* rhombohedral Fe₃ReY₂ (R-3m, #166): r2SCAN largest atomic moment 2.63 μB, magnetisation 0.00 T, size of the spin polarisation at Fermi level 0.00 %, lead of parallel spins over the best other order -113 meV per magnetic atom
* monoclinic Al₂FeGe (P2₁/c, #14): r2SCAN density 5.04 g/cm³, cohesive energy 4.00 eV/atom
* tetragonal As₂Ca₃Fe₂La₂N₆Nb₂S (I4/mmm, #139): PBEsol largest atomic moment 1.32 μB, magnetisation 0.00 T, size of the spin polarisation at Fermi level 0.00 %, lead of parallel spins over the best other order -21 meV per magnetic atom
* rhombohedral N₂WZn (R3m, #160): r2SCAN formation energy -0.41 eV per atom